When SiGe7 (Cm) is calculated with LDA, the density of states within about 0.4 eV of the Fermi level is 0.072 states/eV per atom.
When Au substituting for Rh in Rh3Pt (Pm-3m) (1 in 24) is calculated with HSE, the density of states within about 0.4 eV of the Fermi level is 1.028 states/eV per atom.
When Mg6Sc6Zr2Ti (Fmmm, No. 69) is calculated with mBEEF, the density of states within about 0.4 eV of the Fermi level is 0.831 states/eV per atom.
When substitutional zirconium on the vanadium site in Mg2VO4 (Fd-3m, No. 227) (1 of 4 replaced) is calculated with GGA-PBEsol, the density of states within about 0.4 eV of the Fermi level is 0.284 states/eV per atom, the spin polarisation near the Fermi level is 99.17 %, the net spin moment of the cell is 3 μB and the largest spin moment on one atom is 0.899 μB.
We ran SOGGA on Ir2CuO6 (P4_2/mnm, No. 136) and found that its density of states within about 0.4 eV of the Fermi level is 0.673 states/eV per atom.
We ran GGA-PBEsol on Fe substituting for Ge in Ni2Ge (P63/mmc) (1 in 12) and found that its density of states within about 0.4 eV of the Fermi level is 0.612 states/eV per atom, its spin polarisation near the Fermi level is -9.24 %, its net spin moment of the cell is 4.312 μB and its largest spin moment on one atom is 2.969 μB.
We ran WC on substitutional indium on the manganese site in tetragonal spinel MnV2O4 (I4_1/amd, No. 141) (1 of 4 replaced) (remark: not the ground state) and found that its density of states within about 0.4 eV of the Fermi level is 0.694 states/eV per atom, its spin polarisation near the Fermi level is 81.05 %, its net spin moment of the cell is 31.76 μB and its largest spin moment on one atom is 4.462 μB.
When substitutional cadmium on the magnesium site in CaMg4Sn3 (P4/mmm, No. 123) (x_Cd = 25%) is calculated with GGA-PBEsol, the density of states within about 0.4 eV of the Fermi level is 0.327 states/eV per atom.